Simulation summary

Within r²SCAN+rVV10//rev-vdW-DF2, the reaction Si3H8* → SiH3SiHSiH3* + H* on Si-terminated MnP-type RhSi(011) (axes b < a < c) precovered with 8.8 Cl per nm² (1.58 nm² cell) (remark: not checked against measurements; an adsorbed state may be short-lived) is found to have a reaction energy with each species adsorbed separately of -1.57 eV.